Calculated properties

With r2SCAN, we obtain for Sc2AlO (P63/mmc) an average volume per atom of 15.6 Å³/atom.

With HSE06+SOC, we obtain for the junction between ZnxCd1−xSe (x = 0.25) and Hg0.125Zn0.25Cd0.125Mg0.5Se grown on InP(001) a conduction band lineup (Hg0.125Zn0.25Cd0.125Mg0.5Se measured from Zn0.25Cd0.75Se) of 0.393 eV, a valence band lineup (Zn0.25Cd0.75Se measured from Hg0.125Zn0.25Cd0.125Mg0.5Se) of 0.336 eV, a computed E_g(Zn0.25Cd0.75Se) of 1.51 eV and a computed E_g(Hg0.125Zn0.25Cd0.125Mg0.5Se) of 2.23 eV.

With r2SCAN, we obtain for Y2B2O (R-3m) a magnetic moment of 0.00 μ_B/atom.

Calculations on Fm-3m Pt(110) on Pnma CaSnO3(010), fit 4 with r²SCAN+rVV10 with HSE06 band edges (remark: this method failed a lab check: a barrier's change between two metals on one substrate) yield an electron injection barrier of 1.67 eV and a hole injection barrier of 2.54 eV.